Calculated properties

Within r2SCAN+rVV10 shifted to the HSE06 gap, LuOCl in R-3m is found to have a threshold energy for direct absorption of 1 per micrometer of 6.47 eV, a theoretical absorption onset energy minus bandgap of 0.40 eV, a threshold energy for direct absorption of 10 per micrometer of 6.87 eV, a linear absorption coefficient (direct transitions, 589 nm) of 0.00 per μm and an ideal solar cell efficiency for a 0.5 μm thick absorber with direct absorption only of 0.0 %.

Within r2SCAN+rVV10 shifted to the HSE06 gap, C10H10O2S2 in P21 is found to have a threshold energy for direct absorption of 1 per micrometer of 4.39 eV, a theoretical absorption onset energy minus bandgap of 0.16 eV, a threshold energy for direct absorption of 10 per micrometer of 4.41 eV, a linear absorption coefficient (direct transitions, 589 nm) of 0.00 per μm and an ideal solar cell efficiency for a 0.5 μm thick absorber with direct absorption only of 0.0 %.

Within r2SCAN+U+rVV10 shifted to the HSE06 gap, CsKV2Cl8 in R-3 is found to have a threshold energy for direct absorption of 1 per micrometer of 3.63 eV, a theoretical absorption onset energy minus bandgap of 0.03 eV, a threshold energy for direct absorption of 10 per micrometer of 3.74 eV, a linear absorption coefficient (direct transitions, 589 nm) of 0.00 per μm and an ideal solar cell efficiency for a 0.5 μm thick absorber with direct absorption only of 0.8 %.

C14H20BN in P2_1/m was studied in r2SCAN+rVV10 shifted to the HSE06 gap, where its threshold energy for direct absorption of 1 per micrometer equals 3.77 eV, its theoretical absorption onset energy minus bandgap equals 0.14 eV, its threshold energy for direct absorption of 10 per micrometer equals 3.86 eV, its linear absorption coefficient (direct transitions, 589 nm) equals 0.00 per μm and its ideal solar cell efficiency for a 0.5 μm thick absorber with direct absorption only equals 0.4 %.

CaHPO4·2H2O in Cc was studied in r2SCAN+rVV10 shifted to the HSE06 gap, where its threshold energy for direct absorption of 1 per micrometer equals 7.98 eV, its theoretical absorption onset energy minus bandgap equals 0.57 eV, its threshold energy for direct absorption of 10 per micrometer equals 9.04 eV, its linear absorption coefficient (direct transitions, 589 nm) equals 0.00 per μm and its ideal solar cell efficiency for a 0.5 μm thick absorber with direct absorption only equals 0.0 %.

La5O4(SeO3)2Cl3 in C2/m was studied in r2SCAN shifted to the HSE06 gap, where its threshold energy for direct absorption of 1 per micrometer equals 5.63 eV, its theoretical absorption onset energy minus bandgap equals 0.32 eV, its threshold energy for direct absorption of 10 per micrometer equals 5.97 eV, its linear absorption coefficient (direct transitions, 589 nm) equals 0.00 per μm and its ideal solar cell efficiency for a 0.5 μm thick absorber with direct absorption only equals 0.0 %.

La2MgMnO6 in R-3 was studied in r2SCAN+U shifted to the HSE06 gap, where its threshold energy for direct absorption of 1 per micrometer equals 4.29 eV, its theoretical absorption onset energy minus bandgap equals 0.26 eV, its threshold energy for direct absorption of 10 per micrometer equals 4.50 eV, its linear absorption coefficient (direct transitions, 589 nm) equals 0.00 per μm and its ideal solar cell efficiency for a 0.5 μm thick absorber with direct absorption only equals 0.0 %.

Within r2SCAN shifted to the HSE06 gap, NaYVO4F in C2/m is found to have a threshold energy for direct absorption of 1 per micrometer of 5.22 eV, a theoretical absorption onset energy minus bandgap of 0.05 eV, a threshold energy for direct absorption of 10 per micrometer of 5.46 eV, a linear absorption coefficient (direct transitions, 589 nm) of 0.00 per μm and an ideal solar cell efficiency for a 0.5 μm thick absorber with direct absorption only of 0.0 %.

C2H6N2O in P2_12_12_1 was studied in r2SCAN+rVV10 shifted to the HSE06 gap, where its threshold energy for direct absorption of 1 per micrometer equals 6.92 eV, its theoretical absorption onset energy minus bandgap equals 0.29 eV, its threshold energy for direct absorption of 10 per micrometer equals 7.16 eV, its linear absorption coefficient (direct transitions, 589 nm) equals 0.00 per μm and its ideal solar cell efficiency for a 0.5 μm thick absorber with direct absorption only equals 0.0 %.

Rb2YBiS4 in P2/m was studied in r2SCAN+rVV10 shifted to the HSE06 gap, where its threshold energy for direct absorption of 1 per micrometer equals 3.11 eV, its theoretical absorption onset energy minus bandgap equals 0.37 eV, its threshold energy for direct absorption of 10 per micrometer equals 3.67 eV, its linear absorption coefficient (direct transitions, 589 nm) equals 0.00 per μm and its ideal solar cell efficiency for a 0.5 μm thick absorber with direct absorption only equals 3.2 %.

BaMg2Ga2N4 in Cm was studied in r2SCAN shifted to the HSE06 gap, where its threshold energy for direct absorption of 1 per micrometer equals 3.17 eV, its theoretical absorption onset energy minus bandgap equals 0.02 eV, its threshold energy for direct absorption of 10 per micrometer equals 3.68 eV, its linear absorption coefficient (direct transitions, 589 nm) equals 0.00 per μm and its ideal solar cell efficiency for a 0.5 μm thick absorber with direct absorption only equals 3.0 %.

Within r2SCAN+U shifted to the HSE06 gap, BaMn3(P2O7)2 in P2_1/c is found to have a threshold energy for direct absorption of 1 per micrometer of 6.25 eV, a theoretical absorption onset energy minus bandgap of 1.03 eV, a threshold energy for direct absorption of 10 per micrometer of 7.76 eV, a linear absorption coefficient (direct transitions, 589 nm) of 0.00 per μm and an ideal solar cell efficiency for a 0.5 μm thick absorber with direct absorption only of 0.0 %.

Within r2SCAN+rVV10 shifted to the HSE06 gap, C5H9N2O8Yb in C222_1 is found to have a threshold energy for direct absorption of 1 per micrometer of 4.84 eV, a theoretical absorption onset energy minus bandgap of 0.02 eV, a threshold energy for direct absorption of 10 per micrometer of 9.17 eV, a linear absorption coefficient (direct transitions, 589 nm) of 0.00 per μm and an ideal solar cell efficiency for a 0.5 μm thick absorber with direct absorption only of 0.0 %.

C6H10N4O in P-1 was studied in r2SCAN+rVV10 shifted to the HSE06 gap, where its threshold energy for direct absorption of 1 per micrometer equals 5.18 eV, its theoretical absorption onset energy minus bandgap equals 0.07 eV, its threshold energy for direct absorption of 10 per micrometer equals 5.35 eV, its linear absorption coefficient (direct transitions, 589 nm) equals 0.00 per μm and its ideal solar cell efficiency for a 0.5 μm thick absorber with direct absorption only equals 0.0 %.

γ-sodium hexafluorozirconate(IV) was studied in r2SCAN shifted to the HSE06 gap, where its threshold energy for direct absorption of 1 per micrometer equals 8.91 eV, its theoretical absorption onset energy minus bandgap equals 0.12 eV, its threshold energy for direct absorption of 10 per micrometer equals 9.13 eV, its linear absorption coefficient (direct transitions, 589 nm) equals 0.00 per μm and its ideal solar cell efficiency for a 0.5 μm thick absorber with direct absorption only equals 0.0 %.

Within r2SCAN+rVV10 shifted to the HSE06 gap, C10H9N in P21/c is found to have a threshold energy for direct absorption of 1 per micrometer of 3.72 eV, a theoretical absorption onset energy minus bandgap of 0.03 eV, a threshold energy for direct absorption of 10 per micrometer of 3.92 eV, a linear absorption coefficient (direct transitions, 589 nm) of 0.00 per μm and an ideal solar cell efficiency for a 0.5 μm thick absorber with direct absorption only of 0.5 %.

Within r2SCAN+U shifted to the HSE06 gap, Sr2TiF7 in P2_1/c is found to have a threshold energy for direct absorption of 1 per micrometer of 5.45 eV, a theoretical absorption onset energy minus bandgap of 2.18 eV, a threshold energy for direct absorption of 10 per micrometer of 7.96 eV, a linear absorption coefficient (direct transitions, 589 nm) of 0.00 per μm and an ideal solar cell efficiency for a 0.5 μm thick absorber with direct absorption only of 0.3 %.

K2CaHgF6 in P2_1/c was studied in r2SCAN shifted to the HSE06 gap, where its threshold energy for direct absorption of 1 per micrometer equals 5.73 eV, its theoretical absorption onset energy minus bandgap equals 0.42 eV, its threshold energy for direct absorption of 10 per micrometer equals 6.92 eV, its linear absorption coefficient (direct transitions, 589 nm) equals 0.00 per μm and its ideal solar cell efficiency for a 0.5 μm thick absorber with direct absorption only equals 0.0 %.

Within r2SCAN+rVV10 shifted to the HSE06 gap, Rb3La2SmS6 in C2/m (remark: 4f levels left out) is found to have a threshold energy for direct absorption of 1 per micrometer of 3.67 eV, a theoretical absorption onset energy minus bandgap of 0.30 eV, a threshold energy for direct absorption of 10 per micrometer of 3.79 eV, a linear absorption coefficient (direct transitions, 589 nm) of 0.00 per μm and an ideal solar cell efficiency for a 0.5 μm thick absorber with direct absorption only of 0.6 %.

Within r2SCAN shifted to the HSE06 gap, CsLa(SeO4)2 in P-3 is found to have a threshold energy for direct absorption of 1 per micrometer of 6.65 eV, a theoretical absorption onset energy minus bandgap of 0.43 eV, a threshold energy for direct absorption of 10 per micrometer of 6.86 eV, a linear absorption coefficient (direct transitions, 589 nm) of 0.00 per μm and an ideal solar cell efficiency for a 0.5 μm thick absorber with direct absorption only of 0.0 %.

Within r2SCAN+U shifted to the HSE06 gap, V4O7F5 in P1 is found to have a threshold energy for direct absorption of 1 per micrometer of 2.90 eV, a theoretical absorption onset energy minus bandgap of 0.07 eV, a threshold energy for direct absorption of 10 per micrometer of 3.23 eV, a linear absorption coefficient (direct transitions, 589 nm) of 0.00 per μm and an ideal solar cell efficiency for a 0.5 μm thick absorber with direct absorption only of 5.2 %.

Within r2SCAN+rVV10 shifted to the HSE06 gap, V2O3(SeO3)2 in P21/c is found to have a threshold energy for direct absorption of 1 per micrometer of 3.45 eV, a theoretical absorption onset energy minus bandgap of 0.14 eV, a threshold energy for direct absorption of 10 per micrometer of 3.53 eV, a linear absorption coefficient (direct transitions, 589 nm) of 0.00 per μm and an ideal solar cell efficiency for a 0.5 μm thick absorber with direct absorption only of 1.5 %.

RbB3H8 in Cmcm was studied in r2SCAN shifted to the HSE06 gap, where its threshold energy for direct absorption of 1 per micrometer equals 7.42 eV, its theoretical absorption onset energy minus bandgap equals 0.30 eV, its threshold energy for direct absorption of 10 per micrometer equals 7.57 eV, its linear absorption coefficient (direct transitions, 589 nm) equals 0.00 per μm and its ideal solar cell efficiency for a 0.5 μm thick absorber with direct absorption only equals 0.0 %.

LiWP2O7 in P21 was studied in r2SCAN+U shifted to the HSE06 gap, where its threshold energy for direct absorption of 1 per micrometer equals 4.64 eV, its theoretical absorption onset energy minus bandgap equals 1.25 eV, its threshold energy for direct absorption of 10 per micrometer equals 6.99 eV, its linear absorption coefficient (direct transitions, 589 nm) equals 0.00 per μm and its ideal solar cell efficiency for a 0.5 μm thick absorber with direct absorption only equals 0.0 %.